Calculated properties

| crystal | symmetry | case | method | remark | result | measured |
|---|---|---|---|---|---|---|
| anti-Ruddlesden–Popper Ca4As2O | I4/mmm | -1.5% biaxial strain in the (100) plane | r2SCAN | - | directionally averaged hole effective mass (harmonic mean) 0.397 m₀; strain energy per atom 5.203 meV atom⁻¹; mean in-plane stress (negative in compression) -2.406 GPa | - |
| GaAlSe2 | P-6m2 | - | r²SCAN+rVV10 | - | directionally averaged hole effective mass (harmonic mean) 0.390 m₀; median photon energy hν for optical transitions 5.390 eV | - |
| Cs2H2Te | C2/c | +2% biaxial strain in the (010) plane | PBEsol | doubtful | directionally averaged hole effective mass (harmonic mean) 1.731 m₀ | - |
| Mg2In2S3Te2 | No. 164 | - | r2SCAN | - | directionally averaged hole effective mass (harmonic mean) 0.300 m₀ | - |
| InGa3P4 | No. 115 | - | LDA | - | directionally averaged hole effective mass (harmonic mean) 0.182 m₀ | - |
| Ga2TeS | No. 160 | uniaxially strained by -2% along [1-100] | r²SCAN+D3(BJ) | doubtful | directionally averaged hole effective mass (harmonic mean) 0.277 m₀ | - |
| Y3BiO6 | No. 148 | - | r²SCAN+rVV10 | doubtful | directionally averaged hole effective mass (harmonic mean) 2.307 m₀ | - |
| InGaTeS | No. 8 | Cm-ordered, unlike-pair fraction 50% | r²SCAN+D3(BJ) | doubtful | directionally averaged hole effective mass (harmonic mean) 0.669 m₀ | - |
| C7H5Br2NO2 | No. 2 | - | LDA | - | directionally averaged hole effective mass (harmonic mean) 2.921 m₀ | - |
| Ba2CrNbO6 | No. 225 | uniaxially strained by +0.8% along [111] | PBEsol | not the ground state; doubtful | directionally averaged hole effective mass (harmonic mean) 2.780 m₀ | - |
| KBaP | F-43m | +2.4% biaxial strain in the (110) plane | r2SCAN | - | directionally averaged hole effective mass (harmonic mean) 1.374 m₀; strain energy per atom 5.388 meV atom⁻¹; mean in-plane stress (negative in compression) 1.010 GPa | - |
| PbCd3SeTe3 | No. 25 | ε_biax = +0.5% in the (001) plane | WC | doubtful | directionally averaged hole effective mass (harmonic mean) 0.843 m₀ | - |
| MgMnMo2O8 | P2 | - | PBEsol | - | directionally averaged hole effective mass (harmonic mean) 0.910 m₀; maximum local spin moment 4.111 Bohr magnetons | - |
| KLiInAs | R3m | - | r2SCAN | - | directionally averaged hole effective mass (harmonic mean) 0.529 m₀ | - |
| C14H12Cl6Si2 | P-1 | at 1.5 GPa | HSE06+D3 | doubtful | directionally averaged hole effective mass (harmonic mean) 2.872 m₀ | - |
| Bi2Se3 | P31c | - | r2SCAN | doubtful | directionally averaged hole effective mass (harmonic mean) 0.540 m₀ | Bi2Se3 (R-3m): hole mass = 0.12 m_e |